DFT results

- orthorhombic LaInO3 (space group Pnma), neutral O vacancy, site 8d at 0.2 0.56 0.7, O-rich: r2SCAN E_form 5.0 eV
- Cu6Zn3Sn3Se4S8 (space group Cm), Li on Zn's site, site 2a at 0.84 0 0.17, in the growth that favours it most: r2SCAN with HSE06 band edges defect formation energy ΔHD,q (q = 0, EF = EV) 0.54 eV, defect formation energy ΔHD,q (q = -1, EF = EV) 0.59 eV
- MgPt5As (space group P4/mmm), (001) surface, ending in half a plane of As over 2 Pt: r2SCAN work function 5.2 eV
- rhombohedral MgCdSe₂ (space group R3m), Dy on the Cd site: HSE06 (remark: 4f levels left out) (+/0) thermodynamic transition level above the valence band edge 2.27 eV, donor ionization energy (+/0) 0.04 eV
- hexagonal Hf₅Si₃N(101̄0) slab (space group P6₃/mcm), top layer Si, then Hf: r2SCAN azimuthally averaged tensile surface stress 3.2 N/m
- cubic RhSbS(100) slab (space group P2₁3), top layer SbS, then Rh: r2SCAN surface formation energy 1.1 J m⁻²
- orthorhombic RhCuGa₂(110) slab (space group Cmme), top layer RhCuGa₂, then RhCuGa₂: r2SCAN Δz of surface Rh (positive away from the slab center) -0.18 angstrom, Δz of surface Cu (positive away from the slab center) -0.06 angstrom
- α-quartz silica, N on the O site paired with C on the O site: PBE0 pairing energy (C_O[+] + N_O[0] -> (C_O–N_O)[+], > 0 is attractive) 4.43 eV, pairing energy (C_O[0] + N_O[0] -> (C_O–N_O)[0], > 0 is attractive) 2.64 eV
- tetragonal tin monoxide, interstitial Au diffusion, charge state +1: HSE06 energy barrier for migration within the (0 0 1) plane 0.33 eV
- orthorhombic CsErCdTe₃ (space group Cmcm), Cd on the Er site, in the growth that favours it most: r2SCAN+rVV10 with HSE06 band edges (remark: further charges may be stable) midgap formation energy 0.12 eV
- tetragonal In₃AlSb₄(101) slab (space group I4̄2m), top layer half a layer of In, then Sb: r2SCAN+rVV10 theoretical surface bandgap Eg 0.59 eV
- bulk 2H-tungsten disulfide, interstitial H diffusion, charge state -1: r2SCAN (remark: r2SCAN's barrier changed by -0.10 eV from the smaller supercell to the larger, so it may not be converged in the cell's size; this method missed its lab check) (0 0 1) in-plane migration barrier 0.36 eV